DFT results

Sn2HgBi2 (P4/mbm), (100) slab, thickness t = 12.9 Å
functional: PBEsol
mean density of states in a window of roughly ±0.2 eV centred on EF: 0.356 states/eV per atom

Sc6Au5Ga (Cmmm), (010) slab, thickness t = 14.3 Å
functional: vdW-DF3-opt1
remark: doubtful
mean density of states in a window of roughly ±0.2 eV centred on EF: 0.724 states/eV per atom

La3Ir2PtSn3 (P-62m)
functional: HSE06
mean density of states in a window of roughly ±0.2 eV centred on EF: 0.385 states/eV per atom

Mg2Pd4AuBi (R-3m), (11-20) slab, thickness t = 6.8 Å
functional: AM05
mean density of states in a window of roughly ±0.2 eV centred on EF: 0.545 states/eV per atom

Hf2ZnC (Cmcm), (001) slab, thickness t = 6.7 Å
functional: r²SCAN+SOC
mean density of states in a window of roughly ±0.2 eV centred on EF: 0.447 states/eV per atom

Ag4Cu (C2/c)
functional: r²SCAN
mean density of states in a window of roughly ±0.2 eV centred on EF: 0.248 states/eV per atom

Nb6PtGa (I4/mmm)
functional: PBEsol
mean density of states in a window of roughly ±0.2 eV centred on EF: 0.897 states/eV per atom
shear modulus (VRH average): 45.54 GPa
Young's modulus (Voigt–Reuss–Hill average): 126.7 GPa
stiffness matrix element C11: 262.3 GPa
stiffness matrix element C12: 172.2 GPa
stiffness matrix element C13: 150.8 GPa

CoIn6Bi2 (P-62m), (10-10) slab, thickness t = 20.7 Å
functional: r²SCAN
remark: doubtful
mean density of states in a window of roughly ±0.2 eV centred on EF: 0.495 states/eV per atom

MgScRhPd (F-43m), (110) slab, thickness t = 11.2 Å
functional: HISS
mean density of states in a window of roughly ±0.2 eV centred on EF: 0.322 states/eV per atom

CaLaPd4Ga2 (P-6m2), (11-20) surface, 4.4 Å film
functional: PBEsol
mean density of states in a window of roughly ±0.2 eV centred on EF: 0.576 states/eV per atom

Hf3PdNi2Al3 (P-62m)
functional: HSE12
mean density of states in a window of roughly ±0.2 eV centred on EF: 0.219 states/eV per atom

Mo2ReSe6 (Cm), 2D form, 2-layer-thick film
functional: LDA
mean density of states in a window of roughly ±0.2 eV centred on EF: 0.492 states/eV per atom